Calculations on the trigonal ZrS₂(0001)/trigonal ThCu₂P₂(0001) heterointerface with r2SCAN+rVV10 with HSE06 band edges yield a valence offset (film less substrate) of -0.85 eV and a conduction offset (film less substrate) of 0.48 eV.
Calculations on Nb₂O₅(110) covered by Os(0001) with r2SCAN+rVV10 (remark: this method failed a lab check: a work of adhesion's change between two substrates) yield a work of separation of 1.34 J/m², a work of adhesion (at most twice the metal's surface energy) of 1.34 J/m² and a contact angle of 129 degrees.
Calculations on crystalline WZr on a-HfO₂, with 4.5 interfacial O atoms per nm² with r²SCAN (remark: a learned potential made the glass) yield a work function of the parted electrode of 3.887 eV and a unrelaxed work of separation of 2.872 J/m².
With r2SCAN+rVV10, we obtain for a film of cubic PbSe(110) on orthorhombic Si₂CN₄(100) a work of separation of 0.63 J/m², a shortest distance across of 2.32 Å and an interface dipole of -0.91 eV.
Calculations on the ReO₃/4H-SiC(0001) metal-semiconductor junction with r2SCAN with HSE06 band edges (remark: this method failed its lab check) yield an electron barrier of 1.88 eV and a hole barrier of 1.25 eV.
With r2SCAN+rVV10, we obtain for R3m MoS2(0001) on P63/mmc Na3P(0001) a work of separation of 0.49 J/m², a shortest distance across of 2.80 Å and an interface dipole of 2.10 eV.
With r2SCAN+rVV10, we obtain for P21/m MoTe2(001) on P63/mmc Cr2AlC(0001) a work of separation of 2.00 J/m², a shortest distance across of 2.45 Å and a contact potential of 0.11 eV.
With r2SCAN+rVV10, we obtain for a film of monoclinic ScAl₃N₄(010) [wurtzite (11-20)] on ferroelectric orthorhombic HfO₂(210) a work of separation of 2.02 J/m², a shortest distance across of 1.81 Å and an interface dipole of -0.13 eV.
Calculations on a WSeS/WSSe van der Waals heterostructure with r2SCAN+rVV10 with HSE06 band edges yield an electron barrier from the lower sheet into the upper of -0.659 eV.
With r2SCAN+rVV10 with HSE06 band edges, we obtain for a BiOBr/MoSi₂N₄ van der Waals heterostructure an electron barrier from the lower sheet into the upper of -1.310 eV.
Calculations on a film of ferroelectric orthorhombic HfO₂(210) on β-Mo₂N(101), which rearranged with r2SCAN+rVV10 (remark: an idealized interface; this method failed its lab check) yield an inverse interface capacitance with frozen ions of 0.0 m²/F and an added equivalent oxide thickness with frozen ions of 0.0 Å.
With r2SCAN with HSE06 band edges, we obtain for WSi2 on Si(111), with segregated Sb (remark: this method failed its lab check) an electron barrier of 0.39 eV and a hole barrier of 0.73 eV.
Calculations on the tetragonal ZnP₂(001)/rhombohedral RbHoO₂(0001) heterointerface with r2SCAN+rVV10 with HSE06 band edges (remark: 4f levels left out) yield a valence offset (film less substrate) of -1.09 eV and a conduction offset (film less substrate) of -4.02 eV.
Calculations on CuPd(110) on N-ended TaN(0001) (tungsten carbide structure) with r2SCAN+rVV10 yield a work of separation of 2.64 J/m², a work of adhesion (at most twice the metal's surface energy) of 2.64 J/m², a contact angle of 69 degrees and a spacing of 1.77 Å.
With a dielectric-dependent hybrid + SOC, we obtain for β-Al₀.₂₅In₀.₅Ga₁.₂₅O₃/β-In₀.₂₅Ga₁.₇₅O₃, pseudomorphic on β-Al₀.₂₅In₀.₅Ga₁.₂₅O₃(−201) an electron barrier from the first layer into the second of -0.136 eV, a calculated first layer's gap of 4.548 eV and a calculated second layer's gap of 4.600 eV.
Calculations on the PtSn/GaN(000-1) metal-semiconductor junction with r²SCAN yield an interface energy of 1.82 J/m².
Calculations on a film of cubic SiGe(110) on orthorhombic InGaN₂(100) [wurtzite (11-20)] with r2SCAN+rVV10 yield a work of separation of 2.17 J/m², a shortest distance across of 1.72 Å and an interface dipole of 0.93 eV.
Calculations on crystalline Ir on a-HfSiO₄, with 7 interfacial O atoms per nm² with r²SCAN (remark: a learned potential made the glass; this method failed its lab check) yield an effective work function of 6.713 eV.
Calculations on SnO2-terminated BaSnO₃(001) covered by Cu(111) with r2SCAN+rVV10 yield a spacing of 2.14 Å.
With r2SCAN+rVV10, we obtain for MoSi₂(001) covered by Be(0001) a work of separation of 2.47 J/m², a work of adhesion (at most twice the metal's surface energy) of 2.47 J/m², a contact angle of 76 degrees and a spacing of 1.93 Å.
Calculations on the cubic BaO(100)/tetragonal CuGaSe₂(101) heterointerface with r2SCAN+rVV10 with HSE06 band edges yield a valence offset (film less substrate) of -0.18 eV and a conduction offset (film less substrate) of 1.69 eV.
With r2SCAN+rVV10 with HSE06 band edges, we obtain for zinc blende-type BN(110) covered by Pd(001) an electron barrier of 3.18 eV.
Calculations on a film of rhombohedral RbSmSe₂(10-14) on trigonal Te(10-10) with r2SCAN+rVV10 yield a work of separation of 0.37 J/m², a shortest distance across of 3.04 Å and an interface dipole of -0.71 eV.
Calculations on the Ru/Si(111) metal-semiconductor junction with r²SCAN yield an interface energy of -0.34 J/m².